| compound | symmetry | system | theory | remark | result | experimental value |
|---|---|---|---|---|---|---|
| Ni3S4 | Fd-3m | - | DFT (r2SCAN) | - | unit-cell parameter a 9.386 Å; crystallographic density D$_{x}$ 4.888 g cm⁻³; mean NN distance 2.196 Å; distance from sulfur to the closest atom in its first coordination shell 2.166 Å; longest S–neighbour distance in the first coordination sphere 2.272 Å | a = 9.48 Å, density 4.77 g/cm³ (polydymite) |
| MgCdZn$_{4}$O$_{6}$ | #156 | - | DFT (PBEsol) | doubtful: the gap is so narrow that the bands may be inverted | hole conductivity effective mass (directional harmonic mean) 0.489 m_e | - |
| HfIr5Al4 | P4/mmm | - | hybrid DFT (HSE06) | - | calculated bandgap energy 0.00 eV | - |
| Sr$_{3}$Hg$_{2}$P$_{4}$ | #12 | - | PET-OMat-S (machine-learned potential) | - | enthalpy of formation -0.70 eV/atom | - |
| Hf$_{4}$Pd$_{5}$In | #123 | - | DFT (r2SCAN) | - | crystallographic density D$_{x}$ 12.47 g cm⁻³; mean NN distance 2.833 Å; unit-cell parameter a 3.325 Å; lattice constant c 16.39 Å; Hf-site bond length averaged over the 8 nearest neighbours 2.848 Å | - |
| Zr2NiSi3 | P63/mmc | - | hybrid DFT (HSE06) | - | N(E) within ~0.4 eV of E$_{F}$ 0.278 states/eV per atom; Hill-averaged shear modulus G$_{H}$ 107.1 GPa; Hill-averaged Young's modulus 265.7 GPa; elastic constant C$_{11}$ 313.4 GPa; elastic constant C$_{12}$ 97.38 GPa; elastic constant C$_{13}$ 85.65 GPa | - |
| t-ZrO$_{2}$ | - | sheared by +0.75% between the [100] and [001] axes | DFT (r2SCAN) | doubtful | hole conductivity effective mass (directional harmonic mean) 1.524 m_e | - |
| 4Hc-TaSe2 | P63mc | -0.5% biaxial strain in the (0001) plane | HLE17 | - | N(E) within ~0.4 eV of E$_{F}$ 0.703 states/eV per atom | - |
| Mn$_{2}$CoAl | #216 | (110) plane strained biaxially by +1.5%, remaining dimensions unchanged | DFT (r2SCAN) | - | max. atomic spin moment m$_{s}$ 3.641 μB; strain energy 6.312 meV/atom; ⟨σ$_{∥}$⟩ (tension positive) 5.198 GPa | - |
| AuAl$_{8}$ | #139 | - | r2SCAN-L | - | N(E) within ~0.2 eV of E$_{F}$ 0.328 states/eV per atom | - |
| EuCu$_{2}$Al | #166 | - | SevenNet-l3i5 (machine-learned potential) | - | elastic constant C$_{44}$ 21.64 GPa; Hill-averaged Poisson ratio 0.301; longitudinal sound velocity v$_{l}$ (polycrystalline) 3.884 km/s; polycrystalline shear wave velocity 2.073 km/s; Debye temperature from elastic constants 255.0 K | - |
| Mn4GaPb3 | R3 | - | PBEsol+DMFT | - | maximum long-time d-shell magnetic moment in the paramagnetic phase 3.720 μB; maximum instantaneous local moment of a d shell 3.821 μB | - |
| NaO$_{2}$Cl | #63 | - | SevenNet-0 (machine-learned potential) | doubtful: it relaxed to a cell whose proportions differ from the given one's by over 8% | B$_{0}$ 24 GPa | - |
| TiSe | #62 | - | LAK | - | N(E) within ~0.4 eV of E$_{F}$ 0.545 states/eV per atom | - |
| VMn | #74 | - | DFT (r2SCAN) | - | crystallographic density D$_{x}$ 7.536 g cm⁻³; mean NN distance 2.454 Å; unit-cell parameter a 2.851 Å; lattice constant b 3.995 Å; lattice constant c 8.194 Å; Mn-site bond length averaged over the 8 nearest neighbours 2.470 Å | - |
| ordered MgS$_{0.25}$Se$_{0.75}$ | #25 | - | DFT (PBEsol) | - | calculated bandgap energy 2.53 eV | - |
| Y$_{3}$C$_{2}$ | #166 | - | MACE-MPA-0 (machine-learned potential) | - | lowest ω$_{opt}$(Γ) (< 0 if imaginary) 72.27 1/cm | - |
| RuIrNi$_{2}$Cu$_{8}$ | #139 | - | MACE-MPA-0 (machine-learned potential) | - | V/N 12.2 Å3/atom | - |
| C$_{6}$HBr$_{2}$N$_{3}$O$_{6}$ | #5 | - | rVV10 | doubtful | average electron effective mass 4.05 m_e | - |
| cubic GeTe | #225 | - | TASK | - | strong optical absorption onset E$_{onset}$ at 10 μm⁻¹ 0.508 eV; R at 589 nm 77.52 %; index of refraction at 589 nm 3.231; imaginary refractive index (589 nm) 6.292; index of refraction at 193 nm 0.554; imaginary refractive index (193 nm) 0.960 | GeTe (distorted rock-salt, R3m): refractive index 6 (electronic part, low-frequency (long-wavelength) limit) |
| VGaS$_{2}$ | #166 | - | hybrid DFT (HSE06) | doubtful: it includes the strain energy of another functional's geometry | enthalpy of formation -0.66 eV/atom | - |
| MgAg$_{2}$GeS$_{4}$ | #121 | - | hybrid DFT (HSE06) | - | calculated bandgap energy 2.08 eV | - |
| Nb$_{2}$WTiO$_{8}$ | #65 | - | WC | - | V/N 11.3 Å3/atom | - |
| Hg$_{2}$BeSeTe$_{2}$ | #156 | - | TM | - | V/N 28.4 Å3/atom | - |
| In$_{5}$N$_{3}$As$_{2}$ | #139 | P = 6 GPa | OFR2 | - | calculated bandgap energy 0.00 eV | - |
| CaZrTi$_{2}$O$_{7}$ | #5 | - | rigid-ion Morse (force field) | doubtful: it relaxed to a cell whose proportions differ from the given one's by over 8% | lowest ω$_{opt}$(Γ) (< 0 if imaginary) -55.40 1/cm | - |
| Ga$_{2}$In$_{2}$As$_{3}$Sb | #156 | - | DFT (PBEsol) | - | B$_{0}$ 57 GPa | - |
| NbPtIn | #189 | - | MACE-MPA-0 (machine-learned potential) | - | V/N 17.8 Å3/atom | - |
| Cd$_{3}$Hg$_{3}$S$_{4}$Te$_{2}$ | #156 | - | DFT (PBEsol) | - | V/N 28.0 Å3/atom | - |
| RbAlP | #12 | - | DFT (PBEsol) | - | V/N 25.2 Å3/atom | - |
| Rh$_{7}$Ni$_{2}$ | #162 | - | MACE-MPA-0 (machine-learned potential) | - | enthalpy of formation 0.03 eV/atom | - |
| Ti5Si | R32 | at 5 GPa | rSCAN | - | calculated bandgap energy 0.00 eV | - |